DFT results

r²SCAN predicts that SrAu2Al2 (P4/nmm) has a reflectivity at 450 nm of 67 %, a reflectivity at 550 nm of 68 %, a reflectivity at 633 nm of 67 % and a reflectivity at 650 nm of 68 %.